First-principles data

C24H20FeN10O2 (P-1) by r2SCAN+rVV10 shifted to the HSE06 gap => n (λ = 589 nm, E at 44° to c) 1.90, n(589 nm) at 44° from the a axis 1.53, index of refraction at 589 nm along a principal axis tilted 51° from b 2.03
Sr2CeHfO6 (strontium cerium hafnium oxide) (P21/c) by r2SCAN shifted to the HSE06 gap => n (λ = 589 nm, E at 23° to c) 2.02, refractive index at 589 nm for light polarized along b 2.03, n(589 nm) at 12° from the a axis 2.03